| Formula | Space group | System | Theory | Remark | Result | measured |
|---|---|---|---|---|---|---|
| hexagonal iron telluride | P6<sub>3</sub>/mmc, No. 194 | -0.5% [0001] uniaxial strain | PBE+rVV10L | - | density of electronic states g(E) within roughly 0.2 eV on either side of the Fermi level 0.815 states/eV per atom; Fermi-surface average of v<sub>F</sub> 3.539 10⁵ m/s; spin polarisation of the electronic states near the Fermi level -8.18 %; maximum spin magnetic moment on a single atom 1.552 μB | unstrained FeTe (P4/nmm): ordered moment = 2 μB (for Fe) |
| CuPt<sub>2</sub>Co<sub>5</sub> | P3m1, No. 156 | +0.5% equibiaxial strain in (0001) | DFT-PBE | - | density of electronic states g(E) within roughly 0.2 eV on either side of the Fermi level 0.880 states/eV per atom; spin polarisation of the electronic states near the Fermi level -62.18 %; maximum spin magnetic moment on a single atom 1.871 μB | - |
| Sr2CdFeO4 | I4/mmm | -2.4% biaxial strain in the (100) plane | LAK | - | density of electronic states g(E) within roughly 0.2 eV on either side of the Fermi level 0.096 states/eV per atom; spin polarisation of the electronic states near the Fermi level 30.95 %; maximum spin magnetic moment on a single atom 3.467 μB | - |
| Pt<sub>2</sub>Fe<sub>5</sub>Ru | Cmmm, No. 65 | - | WC | - | density of electronic states g(E) within roughly 0.2 eV on either side of the Fermi level 1.345 states/eV per atom; spin polarisation of the electronic states near the Fermi level -9.07 %; maximum spin magnetic moment on a single atom 2.754 μB | - |
| Hf<sub>2</sub>CTe<sub>2</sub> | I4/mmm, No. 139 | - | DFT (LDA) | doubtful | density of electronic states g(E) within roughly 0.2 eV on either side of the Fermi level 0.242 states/eV per atom | - |
| ZnZr | Pm-3m, No. 221 | - | DFT (LDA) | - | density of electronic states g(E) within roughly 0.2 eV on either side of the Fermi level 0.286 states/eV per atom; Fermi-surface average of v<sub>F</sub> 3.374 10⁵ m/s | - |
| La2CuSi | P4/mmm | - | DFT-PBEsol | - | density of electronic states g(E) within roughly 0.2 eV on either side of the Fermi level 0.764 states/eV per atom; Fermi-surface average of v<sub>F</sub> 3.407 10⁵ m/s | - |
| HgCd<sub>3</sub>Se<sub>4</sub> | R-3m, No. 166 | - | DFT (r2SCAN) | - | density of electronic states g(E) within roughly 0.2 eV on either side of the Fermi level 0.323 states/eV per atom | - |
| Pt3Cd3Ga2 | Pmm2 | -0.8% uniaxial strain along [001] | DFT-PBE | - | density of electronic states g(E) within roughly 0.2 eV on either side of the Fermi level 0.338 states/eV per atom; strain-induced change in total energy 0.228 meV per atom; uniaxial stress (tension positive) -0.384 GPa | - |
| PdPtGeSi | Pmc2<sub>1</sub>, No. 26 | - | DFT-PBE | - | density of electronic states g(E) within roughly 0.2 eV on either side of the Fermi level 0.283 states/eV per atom | - |
| Ir<sub>2</sub>MoB<sub>4</sub> | Immm, No. 71 | - | LAK | - | density of electronic states g(E) within roughly 0.2 eV on either side of the Fermi level 0.242 states/eV per atom | - |
| NiPtFeMn | Cmmm, No. 65 | - | DFT (LDA) | - | density of electronic states g(E) within roughly 0.2 eV on either side of the Fermi level 1.508 states/eV per atom; spin polarisation of the electronic states near the Fermi level 10.49 %; maximum spin magnetic moment on a single atom 2.688 μB | - |
| A15 SnTa<sub>3</sub> | - | - | DFT-PBEsol | - | density of electronic states g(E) within roughly 0.2 eV on either side of the Fermi level 1.129 states/eV per atom | - |
| Ta<sub>3</sub>HfC<sub>4</sub> | Pm-3m, No. 221 | pressurized to 2.5 GPa | DFT (r2SCAN) | doubtful | density of electronic states g(E) within roughly 0.2 eV on either side of the Fermi level 0.266 states/eV per atom | - |
| diamond cubic lead | - | - | DFT-PBEsol | - | density of electronic states g(E) within roughly 0.2 eV on either side of the Fermi level 0.276 states/eV per atom; Fermi-surface average of v<sub>F</sub> 8.245 10⁵ m/s; Hill-averaged shear modulus G<sub>H</sub> 8.93 GPa; E<sub>VRH</sub> 24.41 GPa; elastic constant C<sub>11</sub> 37.11 GPa; elastic constant C<sub>12</sub> 27.42 GPa | Pb (Fm-3m): Young's modulus = 16 GPa; Pb (fcc, Fm-3m): shear modulus = 5.5 GPa |
| GeAs2S2Te2 | I-4m2 | - | DFT-PBE | - | density of electronic states g(E) within roughly 0.2 eV on either side of the Fermi level 0.300 states/eV per atom | - |
| MoSiC<sub>2</sub> | P6<sub>3</sub>mc, No. 186 | +1% equibiaxial strain in (10-10) | DFT-PBEsol | - | density of electronic states g(E) within roughly 0.2 eV on either side of the Fermi level 0.361 states/eV per atom; strain-induced change in total energy 3.135 meV per atom; avg. in-plane stress (+ = tension) 4.367 GPa | - |
| Fe3Co2Mn | P4/mmm | on the lattice of Fe3Co2Pt | RPBE | - | density of electronic states g(E) within roughly 0.2 eV on either side of the Fermi level 0.629 states/eV per atom; spin polarisation of the electronic states near the Fermi level -18.97 %; maximum spin magnetic moment on a single atom 3.074 μB | - |
| ZrNb3C4 | R-3m | - | DFT (r2SCAN) | - | density of electronic states g(E) within roughly 0.2 eV on either side of the Fermi level 0.323 states/eV per atom | - |
| body-centered tetragonal tin | I4/mmm, No. 139 | -1.2% [100] uniaxial strain | SCAN | - | density of electronic states g(E) within roughly 0.2 eV on either side of the Fermi level 0.513 states/eV per atom; Fermi-surface average of v<sub>F</sub> 15.78 10⁵ m/s; strain-induced change in total energy 0.360 meV per atom; uniaxial stress (tension positive) -0.492 GPa | - |
| Sn<sub>8</sub>AuSb | C222, No. 21 | +1.5% equibiaxial strain in (010) | DFT-PBEsol | - | density of electronic states g(E) within roughly 0.2 eV on either side of the Fermi level 0.484 states/eV per atom | - |
| AlAgCoAs | Pm, No. 6 | -1.5% equibiaxial strain in (001) | DFT-PBE | - | density of electronic states g(E) within roughly 0.2 eV on either side of the Fermi level 0.557 states/eV per atom; strain-induced change in total energy 2.813 meV per atom; avg. in-plane stress (+ = tension) -2.048 GPa | - |
| hexagonal Cu1 Mg1 O2 | P-6m2 | - | DFT-PBEsol | - | density of electronic states g(E) within roughly 0.2 eV on either side of the Fermi level 0.430 states/eV per atom; Fermi-surface average of v<sub>F</sub> 3.076 10⁵ m/s | - |
| CdSnO<sub>2</sub> | Cm, No. 8 | - | DFT (LDA) | doubtful | density of electronic states g(E) within roughly 0.2 eV on either side of the Fermi level 0.018 states/eV per atom | - |
| Au | Fm-3m | +4.5% biaxial strain in the (001) plane, other dimensions held | WC | - | density of electronic states g(E) within roughly 0.2 eV on either side of the Fermi level 0.312 states/eV per atom; Fermi-surface average of v<sub>F</sub> 12.84 10⁵ m/s | - |
| TaBiCa<sub>2</sub>O<sub>6</sub> | P4/mmm, No. 123 | - | r2SCAN+rVV10 | - | density of electronic states g(E) within roughly 0.2 eV on either side of the Fermi level 0.103 states/eV per atom | - |
| TiWCo4 | F-43m | - | WC | - | density of electronic states g(E) within roughly 0.2 eV on either side of the Fermi level 1.768 states/eV per atom; maximum spin magnetic moment on a single atom 0.009 μB | - |
| PtNi<sub>3</sub>Si<sub>4</sub> | Pm, No. 6 | +2.4% [001] uniaxial strain | MS2 | - | density of electronic states g(E) within roughly 0.2 eV on either side of the Fermi level 0.312 states/eV per atom | - |
| Co<sub>3</sub>Pt<sub>4</sub>Fe | P-4m2, No. 115 | +1.5% equibiaxial strain in (001) | DFT-PBEsol | - | density of electronic states g(E) within roughly 0.2 eV on either side of the Fermi level 1.145 states/eV per atom; spin polarisation of the electronic states near the Fermi level -47.52 %; maximum spin magnetic moment on a single atom 2.769 μB; strain-induced change in total energy 5.797 meV per atom; avg. in-plane stress (+ = tension) 4.413 GPa | - |
| Nb3Sb | Pm-3n | - | DFT-PBEsol | doubtful | density of electronic states g(E) within roughly 0.2 eV on either side of the Fermi level 0.468 states/eV per atom | - |
| Al<sub>2</sub>CuCo | P4/mmm, No. 123 | - | LAK | - | density of electronic states g(E) within roughly 0.2 eV on either side of the Fermi level 0.442 states/eV per atom; Fermi-surface average of v<sub>F</sub> 4.217 10⁵ m/s | - |
| Ti<sub>3</sub>Hf<sub>2</sub>N<sub>5</sub> | Immm, No. 71 | ε<sub>biax</sub> = +3% in the (010) plane, all other strains zero | DFT-PBEsol | - | density of electronic states g(E) within roughly 0.2 eV on either side of the Fermi level 0.389 states/eV per atom; strain-induced change in total energy 36.68 meV per atom; avg. in-plane stress (+ = tension) 17.90 GPa | - |